Calculated properties

PBEsol ΔSCF on r²SCAN+rVV10 geometries gives a C atom (in C12H33N4Zr; bonded to 3 H and C; C-C 1.52 Å; one of 3 alike) of reacted Zr(NEtMe)4 (turned into C12H33N4Zr (with H from the slab, on O)) on α-quartz SiO2(0001) with a geminal silanol surface concentration of 9.7 × 10¹⁴ cm⁻² (surface concentration Γ = 0.70 nm⁻²) (remark: its lab check passed, but had no case like this; other products may be lower) a C 1s core ionization energy (relative to the vacuum level of the surface with no adsorbate, calibrated using one experimental peak) of 290.00 eV.